Calculated properties

PBEsol run on europium oxide fluoride (space group R-3m, rhombohedral) finished: lowest optical phonon at the zone centre (negative if imaginary) = 100.1 cm⁻¹
PET-OMAD-S (machine-learned potential) run on ordered In0.5Ga0.5AlO3 (space group R-3, rhombohedral) finished: lowest optical phonon at the zone centre (negative if imaginary) = 118.6 cm⁻¹, mean lattice thermal conductivity at 300 K = 8.568 W/(m K), lattice thermal conductivity across the c axis at 300 K = 9.337 W/(m K), lattice thermal conductivity along the c axis at 300 K = 7.030 W/(m K), mean lattice thermal conductivity at 300 K with a single isotope of each element = 8.590 W/(m K)
r2SCAN+D3(BJ) run on sulfuryl azide fluoride (space group Cc, monoclinic), at a pressure of 1.5 GPa finished: lowest optical phonon at the zone centre (negative if imaginary) = 58.15 cm⁻¹
HSE06 run on CaIrSn (space group P4/nmm, tetragonal), at a pressure of 6 GPa finished: lowest optical phonon at the zone centre (negative if imaginary) = 98.84 cm⁻¹
r²SCAN run on Fe2Sb2O7 (space group C2/m) (remark: not the ground state) finished: lowest optical phonon at the zone centre (negative if imaginary) = 75.84 cm⁻¹
r²SCAN run on ordered Mg0.4Cd0.6Se (space group R3m, rhombohedral) finished: lowest optical phonon at the zone centre (negative if imaginary) = 25.82 cm⁻¹, mean electronic relative permittivity = 5.449, long-wavelength refractive index (mean over directions) = 2.334
PBEsol run on ordered Ba0.5Sr0.5ZnSn (space group P-3m1, trigonal) finished: lowest optical phonon at the zone centre (negative if imaginary) = 53.15 cm⁻¹
PBEsol run on N6NbTi5 (space group P-3m1, trigonal) finished: lowest optical phonon at the zone centre (negative if imaginary) = 118.1 cm⁻¹